Computed values

H₂PO₄⁻-mediated Zr–O bond scission in the ZrO₂ model cluster Zr(OH)₃-OZr(OH)₃ in water, 3 further explicit waters, etchant at 1 mol/L, a path on which the metal first binds the new group by PBE0-D3(BJ)/SMD//B3LYP-D4 (remark: this method missed its lab check; includes the metal's uptake of water; the metal may hold too few waters; forms with a further bridge, which can be much lower, were left out) -> free energy of the pre-reaction complex with respect to the isolated reactants at 25 °C -44.7 kJ/mol, free energy of the Zr–O bond-forming transition state TS1 relative to the isolated reactants at 25 °C -28.0 kJ/mol, ΔG for forming the first intermediate, with the bond unbroken and a new non-water ligand on the metal, from the separate reactants at 25 °C -92.9 kJ/mol, free energy of the hydrogen-transfer transition state TS2 with respect to the isolated reactants at 25 °C -61.6 kJ/mol, ΔG of the second intermediate vs. separated reactants (bond intact, new ligand other than H2O on the metal, 25 °C) -82.2 kJ/mol, Gibbs free energy of TS3 (Zr-O bond formation) relative to the separated reactants at 25 °C -79.1 kJ/mol
gas-phase dissociation PtMe3(OH) → PtMe3 + OH by ωB97M-V//ωB97X-D3(BJ) (remark: not checked against measurements) -> energy required to break the bond at T = 0 K 3.06 eV
clean (110)-oriented RuAl surface, N atom (bonded to N) of intact adsorbed N2, coverage 1.00 per nm² by r2SCAN ΔSCF on r2SCAN+rVV10 geometries (remark: its lab check passed, but had no case like this) -> N 1s core-level binding energy relative to EF (calibrated against one experimental peak) 398.60 eV
NH₂/NH-terminated β-Si₃N₄(0001) (6.0 NH₂ nm⁻², 6.0 NH nm⁻²), band of the rock of CH3 bonded to Si (mixed with the antisymmetric Si-C stretch of CH3 bonded to Si; the 3rd highest in wavenumber of 3 such; one mode per cell) at the reacting site after the step N-H* + SiMe2(NMe2)2 → N-SiMe2(NMe2)* + HNMe2, 1.5 nm² cell by rev-vdW-DF2 (remark: not checked against measurements; the product may have lower forms) -> infrared intensity per cell for polarization perpendicular to the surface 0.0 km/mol
the gas-phase dissociative electron attachment e⁻ + Ti(NEtMe)3 → Ti(NEtMe)2⁻ + NEtMe by ωB97M-V//ωB97X-D3(BJ) (remark: not checked against measurements; spin-contaminated) -> Eth (thermochemical, 0 K) 3.14 eV
amorphous Si4O5N2, one CH4 molecule, at one cell's bottleneck, in a ring of 6 Si, 3 N and 3 O atoms, centred 1.97 Å from the nearest atom of the undisturbed glass, closest contact H to O 1.89 Å by r2SCAN on r2SCAN+rVV10 geometries (remark: not checked against measurements; a learned potential made the glass) -> permeation barrier (highest point on the lowest-barrier path through the glass, relative to the free gas) 2.65 eV, bottleneck energy of the easiest diffusion path through the glass, relative to the most stable site 2.67 eV
Cl-atom loss on electron ionization of gaseous RuCl(CO) (products: Ru(CO)⁺ + Cl + 2 e⁻) by B2GP-PLYP-D3(BJ)//ωB97X-D3(BJ) (remark: not checked against measurements; a ground state's spin is unsure) -> Eth (thermochemical, 0 K) 11.14 eV
the gas-phase reaction SiI2(CH3)2 → SiI2CH2 + CH4 by transition-state theory on PBE0-D3(BJ) with Lindemann falloff (remark: the same calculation in ωB97M-V missed its lab check on main-group rates) -> log10 of the pressure-dependent rate constant in s⁻¹ at 300 °C and 100 Pa of N₂ -20.4
otherwise H-covered Si(001)-2×1, band of the antisymmetric deformation of GeH3 bonded to Ge (2 modes per cell) at the reacting site after the step GeH4(g) → GeH3* + H* (at the two atoms of one dimer (bare Si and bare Ge)), 2.4 nm² cell by PBEsol (remark: the product may have lower forms) -> harmonic freq. (intensity-weighted avg.) 842 cm⁻¹
AbA BcB CaC van der Waals homostructure of 3 WSe₂ layers, sites lettered from the bottom, anions in capitals by optB86b-vdW (remark: not checked against measurements) -> in-plane lattice constant held at the single-layer value 3.297 angstrom, interlayer binding energy Eb per interface 24.75 meV/Å², potential step (top vacuum minus bottom vacuum) -101.4 mV, 2D electric polarization along the upward surface normal -0.898 pC/m
gas-phase reaction HfCpCl3 + SiH3OH → Hf(OSiH3)Cl3 + CpH, second reactant: a molecular model of a lone silanol, in its smallest model; surface modeled: silica by r2SCAN-D4//ωB97X-D3(BJ) (remark: not checked against measurements) -> enthalpy of reaction at 298 K -1.9 kJ/mol
amorphous In-Zn-O with In:Zn = 1:1, O atom (bonded to 3 In and 1 Zn at 1.98 to 2.34 Å), defect-free, quenched sample 4 by LAK on r2SCAN geometries (remark: such values missed their lab check; a learned potential made the glass) -> C_Q (e²qQ/h) of ¹⁷O 2.61 MHz
gas-phase dissociative ionization e⁻ + GeMe2(CF3) → GeMe(CF3)⁺ + CH3 + 2 e⁻ by PBE0-D3(BJ)//ωB97X-D3(BJ) (remark: not checked against measurements) -> Eth (thermochemical, 0 K) 10.81 eV
amorphous oxide with a metal composition of In:Ga:Zn = 5:1:3, O atom (neighbours Zn at 1.96 Å (which has 4 O), Zn at 2.09 Å (5 O), In at 2.16 Å (6 O), In at 2.18 Å (6 O)), defect-free, quenched sample 1 by r2SCAN ΔSCF (remark: not checked against measurements; a learned potential made the glass) -> ΔEB(O 1s) with respect to the pristine-film O average 0.14 eV
gas-phase dissociative ionization e⁻ + GaMe2F → GaMeF + CH3⁺ + 2 e⁻ by CCSD(T)//ωB97X-D3(BJ) (remark: not checked against measurements) -> Eth (thermochemical, 0 K) 13.06 eV
dopant–vacancy pair (La on the Hf site, O vacancy) at the head-to-tail 90° (011) domain wall in the Pca21 phase of HfO₂, a twin that exchanges b and c, by the operation (a,c,b), charge +1, defect at (0.5, 0, 0.5) and (0.25, -0.25, 0.75) of the non-polar parent's cell, 3-fold O site, one defect per 74 Å² of wall, wall moving with oxygen staying in its cation tetrahedron by r2SCAN+rVV10 (remark: not checked against measurements; the periodic cell distorts the wall's potential step; the wall slides freely from some places; only estimated from the clean wall's barrier; uncorrected for its images' field, which can attract the wall) -> ΔE_barrier for the DW to pass the defect, overall, easier direction 0.965 eV, overall barrier to wall passage through the defect, higher-barrier direction 1.291 eV
amorphous oxide with a metal composition of In:Ga:Zn = 5:1:6, Zn atom (bonded to 4 O; to 5 O without the defect; 2.38 Å from the defect) at an O vacancy holding one H (charge +1; as H on metal; the missing O was bonded to 2 In and 2 Zn; nearest metals Zn at 2.0 Å, In at 2.3 Å, Zn at 2.4 Å, In at 2.5 Å and Zn at 2.9 Å) by r2SCAN (remark: such values missed their lab check; a learned potential made the glass) -> ⁶⁷Zn NQCC (C_Q) 47.3 MHz, asymmetry parameter of the nuclear quadrupole interaction 0.38
Pb [#225], step edge parallel to [011] between (100) terraces, unreconstructed, one layer high, from the vicinal (9 -1 1) surface with terraces 15.7 Å wide by RPBE on rescaled PBEsol geometries (remark: the same calculation in r2SCAN+rVV10 missed its lab check; not converged with the slab's thickness or the k-mesh) -> E_step per period along the step 52 meV, step energy per unit length 14.5 meV/Å
anatase TiO2 with 1 Al for Ti and 1 Sb for Ti in 16 formula units, lowest arrangement found, stress-free, space group Pmm2, the ideal anatase cell's axes a ≤ b by LDA (remark: the same calculation in r2SCAN+rVV10 missed its lab check) -> polar soft-mode frequency ωSM along a 256 cm⁻¹, soft-mode frequency (E ∥ b) 213 cm⁻¹, ω_soft (E ∥ c) 328 cm⁻¹, Δε_soft/ε_ion along a 0.51, fraction of the b-axis ionic permittivity due to the soft mode 0.13, relative contribution of the soft mode to the lattice dielectric constant along c 0.11
hydroxylated m-HfO₂(-111) surface (OH coverage: 2.3 nm⁻² terminal, 2.3 nm⁻² bridging), band of the bend of OH bonded to two Hf (mixed with the skeletal bend at OH bonded to two Hf; symmetric Hf-O stretch of OH bonded to two Hf; the 5th highest in wavenumber of 5 such; 2 modes per cell) at the reacting site before the step O-H* + O-HfCl3* → (O)2HfCl2* + HCl (earlier: HfCl4 binds at O-H and loses Cl as HCl), 1.3 nm² cell by r2SCAN+rVV10 (remark: less sure, as it couples to atoms that were held) -> contribution of the assigned motion to the band 41 %
capture of a free electron by vapor-phase RhF(CO)₃ with dissociation to RhF(CO)₂⁻ + CO by r2SCAN-D4//ωB97X-D3(BJ) (remark: not checked against measurements) -> Eth (thermochemical, 0 K) -0.78 eV
gaseous ZrCp2Me, name: bis(cyclopentadienyl)(methyl)zirconium by binary-encounter-Bethe (BEB) theory on Hartree-Fock orbitals with an ωB97M-V threshold (remark: not checked against measurements; Hartree-Fock's electronic state may differ from DFT's) -> electron-impact TICS at 50 eV 28.5 Å², electron-impact TICS at 70 eV 29.8 Å², electron-impact TICS at 100 eV 28.7 Å², electron-impact TICS at 200 eV 22.6 Å², electron-impact TICS at 500 eV 13.1 Å², electron-impact TICS at 1000 eV 7.94 Å²
amorphous-phase In₂O₃, In atom (bonded to 5 O; 2.68 Å from the defect) at interstitial H (charge -1; as H on metal; nearest metals In at 1.9 Å, In at 1.9 Å, In at 2.7 Å, In at 2.7 Å and In at 3.4 Å) by LAK on r2SCAN geometries (remark: such values missed their lab check, which had only other elements; a learned potential made the glass; usually not the lowest form at this charge; includes a lasting rearrangement of the glass) -> ¹¹⁵In quadrupolar coupling constant C_Q 191 MHz
amorphous oxide with a metal composition of In:Ga:Zn = 2:1:1, In atom (bonded to 5 O and 1 H; to 6 O without the defect; 2.02 Å from the defect) at an O vacancy holding two H (charge 0; as two H on metals; the missing O was bonded to 4 In; nearest metals In at 1.9 Å, In at 2.4 Å, In at 2.6 Å, In at 3.5 Å and In at 3.6 Å) by r2SCAN (remark: such values missed their lab check, which had only other elements; a learned potential made the glass; includes a lasting rearrangement of the glass) -> ¹¹⁵In quadrupolar coupling constant C_Q 128 MHz, asymmetry parameter of the nuclear quadrupole interaction 0.34
Si-O bond cleavage in Si(OH)₃-OH by NH₂O⁻ in aqueous solution, 3 further explicit waters, etchant at 1 mol/L, associative path by LC-ωPBE-D3(BJ)/SMD//B3LYP-D4 (remark: this method missed its lab check) -> free energy of the pre-reaction complex with respect to the isolated reactants at 25 °C -28.6 kJ/mol, free energy of the Si–O bond-forming transition state TS1 relative to the isolated reactants at 25 °C 18.4 kJ/mol, ΔG(INT) vs. separated reactants (adduct, 25 °C) 10.2 kJ/mol, Gibbs energy at 25 °C of the second transition state, where the silicon–oxygen bond breaks, referenced to infinitely separated reactants 49.9 kJ/mol, G(product complex) − G(separated reactants) at 25 °C -3.6 kJ/mol
gas-phase abstraction reaction of MoF₆ with SiCl₃ to give MoF₅ and SiCl₃F by ωB97M-V//ωB97X-D3(BJ) (remark: this method missed its lab check on transition metals' reaction enthalpies) -> enthalpy of reaction at 298 K -303.4 kJ/mol, reaction free energy ΔG at 100 °C and 1 bar -312.6 kJ/mol, reaction free energy ΔG at 200 °C and 1 bar -314.8 kJ/mol, reaction free energy ΔG at 300 °C and 1 bar -316.9 kJ/mol, reaction free energy ΔG at 400 °C and 1 bar -319.0 kJ/mol
OSG (SiCOH) with two methyl groups per three Si atoms (modeled as Si₂₇C₁₈O₄₅H₅₄), reaction Si-CH3 + H2 → Si-H + CH4 of one molecule with one Si-CH3 bond, at one 1.84 Å bond picked for a low transition state, with the attacked Si bonded to 3 O and 1 C, and the leaving C to 3 H and 1 Si at angles of 110°, 111° and 112° to the bond, in the product by r2SCAN+rVV10 (remark: the glass is a bond-switching model) -> Si–H distance (attacked atom to the molecule's attacking atom) 1.47 angstrom
pristine Mo(110), full inhibitor layer of ethanol (bound by EtOH → C2H5O* + ½ H2), 1.54 nm² cell, 5.9 molecules per nm² by r2SCAN+rVV10 -> average O-Mo bond length to the surface 2.21 angstrom, mean net Bader charge of the largest adsorbed fragment per molecule -0.69 e, dipole moment change per cell with respect to the uninhibited surface (positive end outward = positive) 2.04 e Å
gas-phase reaction Bi(SH)3 → Bi(SH)2 + SH by PBE0-D3(BJ) (remark: not checked against measurements) -> BDE_298 226.6 kJ/mol, ΔS_rxn at 298 K and 1 bar 145 J/(mol K)
dissociation of aqueous [IrCl(H₂O)₅]²⁺ into [IrCl(OH)(H₂O)₄]⁺ and H⁺ by DLPNO-CCSD(T)/CBS//B3LYP-D4 plus ωB97M-V/SMD solvation with no outer waters and a literature proton hydration energy (remark: the same calculation in ωB97M-V/SMD missed its lab check; the method's mean absolute error on like measurements is 4.4 log units; a structure keeps a stray imaginary mode) -> acid dissociation constant (pKa) at 25 °C 0.3
amorphous In-Ga-O with In:Ga = 1:2, Ga atom (bonded to 5 O at 1.85 to 2.02 Å), defect-free, quenched sample 1 by LAK on r2SCAN geometries (remark: such values missed their lab check; a learned potential made the glass; the sign means little, as η is near 1) -> ⁷¹Ga quadrupolar coupling constant C_Q 10.5 MHz
aqueous equilibrium [VO2F2]⁻ + HF + H2O ⇌ [VOF3(OH)(H2O)]⁻ by ωB97M-V/C-PCM//B3LYP-D4 with no outer waters (remark: not checked against measurements, and ωB97M-V/SMD's mean absolute error on binding constants is 8.1 log units) -> log K value for the reaction at 25 °C -0.5